Computed values

diamond(100)-(2×1), with one H on each dimer atom, after replacing 7.9 H per nm² by Cl (1.01 nm² cell) was studied in r2SCAN+rVV10 (remark: from a provisional projection), where its baseline mean ICOHP per surviving C–C back bond, prior to modification, surface C that goes on to bond 1 added Cl equals -10.07 eV and its back-bond strength as mean ICOHP after modification, intact C–C bonds of surface C bonded to 1 added Cl equals -10.09 eV.